Simulation summary

r2SCAN+rVV10 run on Ge1 N3 Na1 Si1 (Cc, no. 9), (010) surface plane finished: electron affinity at the semilocal level = 2.05 eV, ionization energy (IE) calculated with a semilocal XC functional = 4.52 eV
r2SCAN+U run on Nd14 O20 Se1 (P-3, no. 147) (remark: 4f moments left out) finished: net spin moment = 0.00 μB per atom
r²SCAN run on Ge4 Hf5 (P4₁2₁2, no. 92) finished: ρ_calc = 11.76 g cm⁻³, energy relative to competing phases = -30 meV per atom, cohesive energy = 6.02 eV atom⁻¹, N(EF) = 0.54 per eV per atom
r2SCAN, against HSE06's band edges run on Ag1 Cu3 Te4 Ti1 (P-43m, no. 215), Hᵢ center finished: depth of the donor charge transition level from the CBM = 1.07 eV, EA − EV = 1.04 eV, deepest defect level measured from the nearest band edge = 0.70 eV
r²SCAN run on BaLaGaHfO6 (R3), (01-15) surface finished: E_surf = 1.09 J/m²
r²SCAN run on Ca1 Li4 O1 (I4/mmm, no. 139) finished: volume = 18.5 Å^3/atom
r²SCAN run on In4Hf3O12 (P-1) finished: formation energy per atom = -2.72 eV atom⁻¹
r²SCAN run on MnAl2SnN4 (I-4) finished: ρ_calc = 4.87 g cm⁻³, energy relative to competing phases = 102 meV per atom, cohesive energy = 4.97 eV atom⁻¹
r²SCAN run on L21 Ru₂NbAl, (331) surface plane finished: workfunction = 4.39 eV
r2SCAN+U run on RbLa7Cu16O32 (P2) (remark: the magnetic order is undecided) finished: largest atom-resolved magnetic moment = 0.62 μB, magnetisation μ0M = 0.10 T, lowest energy among non-FM spin configurations, referenced to FM = 1 meV per magnetic atom
r2SCAN+rVV10 run on Cs1 Hf12 P6 Sb6 Te3 (P31m, no. 157) finished: ρ_calc = 8.37 g cm⁻³, energy relative to competing phases = 67 meV per atom, cohesive energy = 5.56 eV atom⁻¹, N(EF) = 0.34 per eV per atom
r²SCAN run on pyrochlore Ca₂Ru₂O₇, (111) surface plane (remark: may be polar) finished: E_surf = 1.21 J/m²